Calculated properties

Crystal; System; Theory; Effective number of nearest neighbors of Gd; Average bond length of Gd [Å]; Effective number of nearest neighbors of Hf; Average bond length of Hf [Å]; Effective number of nearest neighbors of O; Average bond length of O [Å]
Gd:HfO2 in the antipolar Pbca phase, 12.5 cation% Gd, with compensating V_O on 3.12% of O sites; clamped to the polar phase's (001) plane at 0% biaxial strain, in its own lowest orientation, one quasi-random Hf28Gd4O62 cell; r2SCAN+rVV10; 6.7; 2.316; 6.6; 2.128; 3.4; 2.140